DFT results

## clean Cu(110), adsorbed product of the step H2 → H* + H* (H2 dissociates at a bond to H), at a coverage of 0.93/nm²
r2SCAN on r2SCAN+rVV10 geometries results
remark: the product may have lower forms
work function with the adsorbate present: 4.64 eV